- 2H-aluminium nitride, defect pair of substitutional Ca on the Al site and a N vacancy defect, charge +1, spin 1/2, about Cs symmetry, nucleus: Al with 4 N at 1.87 to 1.93 Å, 2.97 Å from the atom with the most spin, mean of 2 alike: r2SCAN on HSE06 geometries (remark: the isotropic part lacks core polarization) isotropic component of the aluminum-27 hyperfine interaction 8.37 MHz, ²⁷Al anisotropic hyperfine constant b (A∥ = a + 2b) 0.56 MHz
- alpha-aluminum(III) oxide (No. 167), defect pair of substitutional Hf on the Al site and substitutional Mg on the Al site, charge +1, spin 1/2, about C1 symmetry, nucleus: Al with 6 O at 1.81 to 2.00 Å, 1.84 Å from the atom with the most spin: HSE06 (remark: the isotropic part lacks core polarization) isotropic component of the aluminum-27 hyperfine interaction -28.0 MHz, ²⁷Al anisotropic hyperfine constant b (A∥ = a + 2b) 0.90 MHz